r²SCAN predicts that P on a Si site at the Si-terminated NiSi2(111)/Ti-terminated TiN(111) coincidence interface (substituting on the most compressed Si site, one solute atom per 0.88 nm², matched at 7:12 surface cells, rotated by 10.9°, TiN strained by -2.8% and -2.8%) (remark: not checked against measurements; an idealized interface, with no sites tried inside the TiN) has a ΔE_seg from a substitutional site in bulk NiSi2 (negative = attractive) of 0.01 eV.